LiNa2CuO2 in I4/mmm
functional: r2SCANh
calculated band gap: 3.03 eV

GaInNSb in Pmn2₁
functional: HSE06
calculated band gap: 0.00 eV

Ni3Ga in Pm-3m
functional: PBEsol
calculated band gap: 0.00 eV
experimental value: band gap = 0 eV (Cu3Au type, a metal, no gap)

CuLa₂LiO₂S₂ in P4̄m2
functional: GW (G0W0@HSE06)
calculated band gap: 3.53 eV

B2NP in P-4m2, -2% biaxial strain in the (001) plane
functional: B3LYP
calculated band gap: 2.18 eV

Sc₄AsSbPBi in P2/m
functional: PBEsol
calculated band gap: 0.00 eV

Co₂SbAsS₂ in P2₁, uniaxially strained by +3% along [001], zero transverse strain
functional: MS1
calculated band gap: 0.91 eV

Ga₄TeSe₅ in P1
functional: HSE06
calculated band gap: 1.59 eV

Zn₂STe in P3m1, (112̄0) plane strained biaxially by +2.4%
functional: HISS
calculated band gap: 1.25 eV
experimental value: unstrained ZnS0.5Te0.5 (alloy): band gap = 2.36 eV

Sc₃YS₈ in P1
functional: HSE06
calculated band gap: 2.41 eV

LuCs₃BrCl₅ in P1
functional: HSE06
calculated band gap: 5.90 eV

AgLi₃I₄ in I4̄2m
functional: PBEsol
calculated band gap: 3.22 eV